First-principles data

MACE-MPA-0 (machine-learned potential) predicts that ordered In$_{0.5}$GaAl$_{0.5}$O$_3$ (R3, no. 146) ((0001) in-plane biaxial strain of +0.5%) has a strain energy per atom of 0.699 meV/atom and an average in-plane normal stress (+ tensile, − compressive) of 2.059 GPa.
DFT-PBEsol predicts that Li1 Nb1 O3 (C2/m, no. 12) has a direction-averaged hole mass m$_h$ (harmonic mean) of 1.483 mₑ.
DFT (LDA) gives In3P2As (I-4m2) a bulk modulus K of 69 GPa.
DFT-PBEsol gives Al1 In1 Mg1 O4 (R3m, no. 160) a direction-averaged hole mass m$_h$ (harmonic mean) of 2.540 mₑ.